Computed values

PBEsol run on Pd3Au2In2 (R-3m) finished: average DOS within approximately ±0.4 eV of the Fermi level = 0.342 states/eV per atom
PBEsol run on MgZr3N (Pmmm), As at the N position (AsN), 1/6 substitution finished: average DOS within approximately ±0.4 eV of the Fermi level = 0.722 states/eV per atom
r2SCAN run on Co3Cu (P-6m2) finished: average DOS within approximately ±0.4 eV of the Fermi level = 0.721 states/eV per atom, spin polarisation near the Fermi level = -62.59 %, highest spin magnetic moment among all atomic sites = 1.950 μ_B
r2SCAN+rVV10 run on LuCoH3 (Cmcm), neutral Co vacancy defect (VCo), supercell of 30 atoms finished: average DOS within approximately ±0.4 eV of the Fermi level = 0.171 states/eV per atom, spin polarisation near the Fermi level = 34.23 %, total magnetic moment per cell = 5.048 μ_B, highest spin magnetic moment among all atomic sites = 1.194 μ_B
HSE06+D3(BJ) run on Ta2W2S3Se5 (Pm) finished: average DOS within approximately ±0.4 eV of the Fermi level = 0.308 states/eV per atom
HSE06 run on InSb (Cmcm), Co substituting for In (site 1 of 2), 16.7% Co (remark: doubtful: the cells may differ in a second way, such as a distortion that only some of them made, so their differences needn't come from the stated change) finished: average DOS within approximately ±0.4 eV of the Fermi level = 0.350 states/eV per atom
vdW-DF run on Pd2In3 (P-3m1), Sb at the In position (SbIn) (11-fold site), 1/18 substitution (remark: doubtful) finished: average DOS within approximately ±0.4 eV of the Fermi level = 0.316 states/eV per atom
HSE06 run on cubic Laves phase NbCr2, Hf at the Cr position (HfCr), Hf doping level: 6.25% finished: average DOS within approximately ±0.4 eV of the Fermi level = 0.564 states/eV per atom
TM run on Hf6IrSb2 (P31m), Pb at the Sb position (PbSb), 1/6 substitution finished: average DOS within approximately ±0.4 eV of the Fermi level = 0.680 states/eV per atom
HSE06 run on Ti3AlC (R-3m), Mo at the Al position (MoAl), 1/7 substitution finished: average DOS within approximately ±0.4 eV of the Fermi level = 0.402 states/eV per atom
LDA run on Pd5AuCu8 (Amm2) finished: average DOS within approximately ±0.4 eV of the Fermi level = 0.417 states/eV per atom
r2SCAN+SOC run on YPd2Si (P6_3/mmc) finished: average DOS within approximately ±0.4 eV of the Fermi level = 0.470 states/eV per atom